rev-vdW-DF2 run on clean Ru(0001) single-crystal surface, ordered monolayer of the thiol C10H5F17S (R-SH → RS* + ½ H2, R = 1H,1H,2H,2H-perfluorodecyl), 2.65 × 10¹⁴ molecules/cm², 1 per cell (remark: this kind of calculation missed its lab check; such changes were mostly too negative) finished: work function shift relative to the uncoated surface = -1.03 eV
rev-vdW-DF2 run on SiBrCl3 adsorbed on the (10-12) facet of NbSi2 with Si as the terminating layer finished: change in zero-point vibrational energy (ZPVE) upon adsorption = 0.02 eV, net Bader charge of the adsorbate = -0.04 e, adsorption-induced work function change at a coverage of one adsorbate per 1.53 nm² = -0.10 eV, ω_max of the adsorbate (harmonic) = 589 cm^-1
dielectric-dependent range-separated hybrid r2SCAN run on Pt-site Ru in free-standing 1T-PtS2 single layer (remark: such values missed their lab check) finished: (+/0) level relative to the valence band maximum = 0.50 eV, donor ionization energy (+/0) = 2.66 eV, position of the +1/0 defect transition level relative to E_vac = -6.76 eV, acceptor ionization energy (0/-) = 1.77 eV, (0/-) level's depth below the conduction band minimum = 1.39 eV, position of the 0/-1 defect transition level relative to E_vac = -5.49 eV
HSE06 hybrid DFT run on 3C-SiC [F-43m, no. 216], O_{C}-V_{Si} associate, 3C polytype, charge 0, spin 1, about C3v symmetry, nucleus: Si with 4 C at 1.83 to 1.91 Å, 1.83 Å from the atom with the most spin, mean of 6 alike finished: N↑ − N↓ in the atom's Voronoi cell = 0.009 electrons, s contribution to the site's PAW-sphere spin magnetisation = -0.002 electrons, p-orbital spin population in the atom's PAW sphere = -0.004 electrons, integrated d spin density inside the atomic PAW sphere = 0.009 electrons